Calculated properties

Tl9BiTe6 (I4/m) (temperature: 600, bands: hse06) was studied in Boltzmann transport with scattering in proportion to the density of states (r²SCAN's bands fitted to HSE06's, with spin-orbit coupling), where its Seebeck coefficient without doping at 600 K, with scattering in proportion to the density of states equals -118 μV/K. Pb2GeTeSe2 (P3m1) (temperature: 600, bands: hse06) was studied in Boltzmann transport with scattering in proportion to the density of states (r²SCAN's bands fitted to HSE06's, with spin-orbit coupling), where its Seebeck coefficient without doping at 600 K, with scattering in proportion to the density of states equals -298 μV/K. Bi12SnGa4Zn6Cs4 (#217) (temperature: 600, bands: hse06) was studied in Boltzmann transport with scattering in proportion to the density of states (r²SCAN's bands fitted to HSE06's, with spin-orbit coupling), where its Seebeck coefficient without doping at 600 K, with scattering in proportion to the density of states equals 209 μV/K. Within Boltzmann transport with scattering in proportion to the density of states (r²SCAN's bands fitted to HSE06's, with spin-orbit coupling), tetragonal WSi2 (I4/mmm) is found to have a Seebeck coefficient without doping at 600 K, with scattering in proportion to the density of states of 2 μV/K, a Seebeck coefficient with 10²⁰ electrons per cm³ at 600 K, with scattering in proportion to the density of states of 2 μV/K and a Seebeck coefficient with 10²⁰ holes per cm³ at 600 K, with scattering in proportion to the density of states of 1 μV/K. Ni5Ti4Li4Ge5 (#82) (temperature: 600, bands: hse06) was studied in Boltzmann transport with scattering in proportion to the density of states (r²SCAN's bands fitted to HSE06's, with spin-orbit coupling), where its Seebeck coefficient without doping at 600 K, with scattering in proportion to the density of states equals 130 μV/K. PtGeTe (#29) was studied in Boltzmann transport with scattering in proportion to the density of states (r²SCAN's bands fitted to HSE06's, with spin-orbit coupling), where its Seebeck coefficient without doping at 600 K, with scattering in proportion to the density of states equals 88 μV/K, its Seebeck coefficient with 10²¹ electrons per cm³ at 600 K, with scattering in proportion to the density of states equals -16 μV/K and its Seebeck coefficient with 10²¹ holes per cm³ at 600 K, with scattering in proportion to the density of states equals 29 μV/K.